crystal; symmetry; system; method; strain energy per atom [meV per atom]; direction-averaged in-plane stress σ_ip (positive for tension) [GPa]
15R-silicon carbide; #160; under biaxial strain of +1.6% in the (11-20) plane; r2SCAN meta-GGA; 9.308; 8.810
ordered Ga0.5Al0.5As; #156; +1.5% biaxial strain in (0001), no Poisson relaxation; PET-MAD-S 1.6 (machine-learned potential); 5.300; 2.396